Calculated properties

Ca$_5$Y$_3$S$_8$ (No. 166)
functional: r²SCAN
spectral position of the reflectivity minimum: 570 nm
dip reflectivity R$_{dip}$: 3 %